Calculations on ordered Mg2Ge0.5Si0.5O4 (#156) with DFT-PBEsol yield a lowest ω_opt(Γ) (< 0 if imaginary) of 133.2 cm-1, a mean high-frequency relative permittivity of 3.007, a n∞ (orientational average) of 1.734 and a linear birefringence (e-ray index minus o-ray index) of 0.047.

With SevenNet-0 (machine-learned potential), we obtain for LiCuSi (#189) a bulk modulus B of 82 GPa.